DFT results

r2SCAN+rVV10//rev-vdW-DF2 run on CH3CC* on Mo(111) (remark: the same calculation in rev-vdW-DF2 missed its lab check) finished: E_f (vs. CH4(g), H2(g)) = 2.08 eV
optB88-vdW//rev-vdW-DF2 run on RuH(PF2)(PF3)2* on Ru(0001) (remark: the same calculation in rev-vdW-DF2 missed its lab check) finished: ΔEf [Ru(s), HF(g), PH3(g), H2(g) reference] = -8.61 eV